DFT results

Within r2SCAN+rVV10, 119Sn Mössbauer spectroscopy of orthorhombic Sn2NpS4 [Cmmm] is found to have a Sn IS vs. CaSnO3 or SnO2 of 3.86 mm/s, a Sn Mössbauer ΔEQ of -0.08 mm/s and a Sn-site field-gradient asymmetry parameter of 0.23.
BaRhGe [P4/nmm] was studied in r2SCAN+rVV10, where its Fermi-level density of states equals 0.43 per eV per atom.
cubic ReFe3Sr4O12 [Im-3m] was studied in hybrid DFT (HSE06), where its size of the largest magnetic moment inside any iron atomic sphere equals 3.95 μ_B.
tetragonal LaCa4Se5 [I4/mmm] was studied in r2SCAN+rVV10, where its T_lum (film thickness 10 nm) equals 90 %, its spectral width of the hyperbolic regime equals 0.47 eV and its average interband contribution to Im(ε) in the 800–2500 nm range equals 3.1.
Within DFT (r2SCAN), hexagonal Ga3CoCe8 [P63mc] is found to have a heat of formation of -0.34 eV atom⁻¹.
Within r2SCAN+rVV10, monoclinic SnAlBrCl4 [C2/m] is found to have an energy above the hull (EAH) of 44 meV per atom, a cohesive energy of 3.45 eV atom⁻¹, a ρ_calc of 2.68 g/cc and a SOC-corrected formation energy of -1.456 eV atom⁻¹.
tetragonal AgPt6Cr [P4/mmm] was studied in DFT (r2SCAN), where its nearest-neighbour bond length d(Cr–Pt) equals 2.73 Å, its Pt–Pt nearest-neighbor distance equals 2.73 Å and its nearest-neighbour bond length d(Pt–Ag) equals 2.78 Å.
triclinic C23H14Br2O [P-1] was studied in r2SCAN+rVV10, where its energy above the hull (EAH) equals 199 meV per atom, its cohesive energy equals 5.39 eV atom⁻¹ and its ρ_calc equals 1.77 g/cc.